DFT results

orthorhombic In3AsSe3 (Pmm2, orthorhombic) by r2SCAN+rVV10 → G 16 GPa, Young's modulus of elasticity 41 GPa
hexagonal NdSiC6 (P6/mmm, hexagonal) by r2SCAN+D4 → G 72 GPa, Young's modulus of elasticity 183 GPa
monoclinic Pa4Cu2O11 (C2/c, monoclinic) by r²SCAN → G 41 GPa, Young's modulus of elasticity 113 GPa
pyrite-type platinum dibismuthide (Pa-3, cubic) by r²SCAN → G 35 GPa, Young's modulus of elasticity 92 GPa
tetragonal W9Ta2As (P4/nmm, tetragonal) by GGA-PBEsol → G 136 GPa, Young's modulus of elasticity 347 GPa
cubic PdFe2 (Fd-3m, cubic) by r²SCAN → G 86 GPa, Young's modulus of elasticity 221 GPa
tetragonal La2TlO2 (I4/mmm, tetragonal) by GGA-PBEsol → G 28 GPa, Young's modulus of elasticity 73 GPa
triclinic FeKGe2SiO8 (P-1, triclinic) by r2SCAN+U → G 20 GPa, Young's modulus of elasticity 53 GPa
orthorhombic Nb8Mn3O16 (Pmna, orthorhombic) by r2SCAN+U → G 61 GPa, Young's modulus of elasticity 159 GPa
orthorhombic SrAs (Immm, orthorhombic) by r²SCAN → G 18 GPa, Young's modulus of elasticity 46 GPa
monoclinic Sc31BaS32 (Pm, monoclinic) by r²SCAN → G 39 GPa, Young's modulus of elasticity 94 GPa
hexagonal WTaSi (P-62m, hexagonal) by r²SCAN → G 136 GPa, Young's modulus of elasticity 346 GPa
WTcIr2 (Cmcm) by r²SCAN → G 223 GPa, Young's modulus of elasticity 556 GPa
rhombohedral Sc4Sr3O9 (R3, rhombohedral) by r²SCAN → G 63 GPa, Young's modulus of elasticity 163 GPa
rhombohedral SbSiTe3 (R-3, rhombohedral) by r2SCAN+D4 → G 13 GPa, Young's modulus of elasticity 33 GPa
orthorhombic FeHfP (Pnma, orthorhombic) by r²SCAN → G 109 GPa, Young's modulus of elasticity 269 GPa